According to r2SCAN, Fe2CoCu (I4/mmm, tetragonal) has a maximum on-site magnetic moment of 2.92 μ_B, a net magnetization of 1.87 T, an abs(P(E_F)) of 50 % and a min(E_non-FM) − E_FM of 229 meV per magnetic atom.
According to r2SCAN, Zn3Te2Se (Imm2, orthorhombic) (temperature: 300) has a c-axis lattice thermal conductivity at 300 K from the Boltzmann transport equation with r2SCAN of 11.24 W/(m·K) and a r2SCAN gain in phonon thermal conductivity at 300 K with all elements monoisotopic of 4.0 %.
At the r2SCAN level, Cu2SnSe2S (Cc) shows a V/N of 22.1 Å³ per atom.
According to r2SCAN, NdAuGa3 (I4mm, tetragonal) has a formation energy from the elements of -0.68 eV/atom.
According to r²SCAN+rVV10, the (01-12) surface plane of Fe5Sn (P-3m1, trigonal) has a work function φ of 4.66 eV.
At the HSE06 level, In2AlN3 (Cmc21, orthorhombic) shows a lattice thermal conductivity along the most conductive direction at 300 K from the Boltzmann transport equation with HSE06 of 56.32 W/(m·K) and an increase in lattice thermal conductivity on isotopic purification at 300 K (HSE06) of 0.57 %.
At the r2SCAN level, TaBe3 (R-3m, rhombohedral) shows a bulk modulus K of 170 GPa.
According to r2SCAN, Ag6Zn7 (R-3m, rhombohedral) has a r2SCAN resistivity of a square wire of width 8 nm at 300 K, including any spin-orbit correction of 25.8 μΩ·cm, a τ_Drude (300 K, r2SCAN, SOC-corrected where applicable) of 12.7 fs, a phonon contribution to the electrical resistivity at 77 K (Ziman formula) of 2.77 μΩ·cm, a plasma energy ħω_p calculated with r2SCAN, including any SOC shift of 5.27 eV, a relative increase in electron-phonon resistivity with temperature at 300 K in r²SCAN (spin-orbit correction included, if any) of 0.348 % per K and a ratio of worst-direction to best-direction resistivity in r2SCAN, after any SOC correction of 1.54.
According to r2SCAN, Ba2MgO3 (C2/c, monoclinic) has a G of 36 GPa and a Young's modulus of 94 GPa.
At the r2SCAN level, lead bismuth oxyiodide (Cmcm, orthorhombic) shows a formation energy from the elements of -1.22 eV/atom.
At the Boltzmann equation in r²SCAN, with Eu's mass set to 61.7 level, Li2EuGeS4 (I-42m) (temperature: 300, mass of: Eu, mass: 61.7) shows an average frequency-normalised phonon broadening at 300 K from Boltzmann transport in r2SCAN with a modified mass for one element of 1.91 %, a coherence fraction κ_C/(κ_P + κ_C) at 300 K from r2SCAN BTE calculations with one element's mass modified of 4.79 %, a r2SCAN BTE 4ph share of heat-carrying phonon scattering at T = 300 K with mass substitution on one element of 7.8 % and a mean free path Λ_50 at which the normalized cumulative κ_lat reaches 0.5 (r²SCAN BTE, one element's mass modified, T = 300 K) of 17.0 nm.
At the the RPA on the rivals' mixture (on r²SCAN's orbitals) level, ordered Ta0.5Nb0.5O2 (I41, tetragonal) shows an energy relative to the competing phase assemblage in the random-phase approximation of 43 meV/atom.
At the r2SCAN level, La3CSb (P63/mmc, hexagonal) shows a G of 25 GPa and a Young's modulus of 62 GPa.
At the r2SCAN level, Y2Rh9B6 (P6/mmm, hexagonal) shows a V/N of 13.5 Å³ per atom.
According to r2SCAN, AsSe2 (C2, monoclinic) has a V/N of 28.9 Å³ per atom.
At the HSE06 level, Ba3InN (Amm2, orthorhombic) shows a calculated bandgap energy of 0.00 eV.